Bi2Te3S (P1)
functional: r²SCAN
highest phonon frequency at q = 0 for the cell used in the calculation: 321.0 cm-1

In6As5N (P31m)
functional: r²SCAN
highest phonon frequency at q = 0 for the cell used in the calculation: 482.9 cm-1
energy of mixing ΔE_mix (reference states: InN and InAs, both in space group P63mc): 53.32 meV per atom

Ba8PdPtP2 (C2/m)
functional: SevenNet-0 (machine-learned potential)
highest phonon frequency at q = 0 for the cell used in the calculation: 187.3 cm-1
energy of mixing ΔE_mix (reference states: Ba4PtP and Ba4PdP, both in space group P2/m): -1.313 meV per atom

Mg2CdZnS4 (Amm2)
functional: r²SCAN
highest phonon frequency at q = 0 for the cell used in the calculation: 362.1 cm-1

Ga4SbAs3 (Cm)
functional: MACE-MPA-0 (machine-learned potential)
highest phonon frequency at q = 0 for the cell used in the calculation: 235.2 cm-1
energy of mixing ΔE_mix (reference states: GaAs and GaSb, both in space group P63mc): 24.04 meV per atom

CdZn5STe3Se2 (Cm)
functional: HSE
highest phonon frequency at q = 0 for the cell used in the calculation: 295.6 cm-1
energy of mixing ΔE_mix (reference states: CdZn5SSe5 and CdZn5STe5, both in space group Cm): 14.31 meV per atom

LaSeF (Cmcm)
functional: r²SCAN
highest phonon frequency at q = 0 for the cell used in the calculation: 381.0 cm-1

2H-WTe2
functional: rVV10
highest phonon frequency at q = 0 for the cell used in the calculation: 230.7 cm-1

Hg4Te3Se (P-43m)
functional: optB88-vdW
highest phonon frequency at q = 0 for the cell used in the calculation: 163.1 cm-1
energy of mixing ΔE_mix (reference states: HgTe and HgSe, both in space group F-43m): 7.469 meV per atom

Nb2O2I3Br (P1)
functional: r2SCAN+D3(BJ)
highest phonon frequency at q = 0 for the cell used in the calculation: 480.6 cm-1
energy of mixing ΔE_mix (reference states: NbOBr2 and NbOI2, both in space group C2): -0.930 meV per atom

Ca2LaInO (P4/mmm)
functional: MACE-MPA-0 (machine-learned potential)
highest phonon frequency at q = 0 for the cell used in the calculation: 261.1 cm-1

TiSnO4 (I-4m2)
functional: HSE
highest phonon frequency at q = 0 for the cell used in the calculation: 830.1 cm-1
energy of mixing ΔE_mix (reference states: TiO2 and SnO2, both in space group I41/amd): 41.20 meV per atom

ZrSnO4 (Cmmm), (1,1) superlattice
functional: r²SCAN
highest phonon frequency at q = 0 for the cell used in the calculation: 764.9 cm-1

K2IBr3 (C2/m)
functional: GGA-PBEsol
highest phonon frequency at q = 0 for the cell used in the calculation: 187.0 cm-1
energy of mixing ΔE_mix (reference states: KBr2 and KI2, both in space group C2/m): -65.81 meV per atom

Ga2Al2Te5S (Cm)
functional: r2SCAN+D3(BJ)
remark: doubtful: the cells may differ in a second way, such as a distortion that only some of them made, so their differences needn't come from the stated change
highest phonon frequency at q = 0 for the cell used in the calculation: 361.5 cm-1

MoWSeS3 (Cm)
functional: rVV10
highest phonon frequency at q = 0 for the cell used in the calculation: 427.6 cm-1
energy of mixing ΔE_mix (reference states: MoWSe4 and MoWS4, both in space group P-6m2): 1.591 meV per atom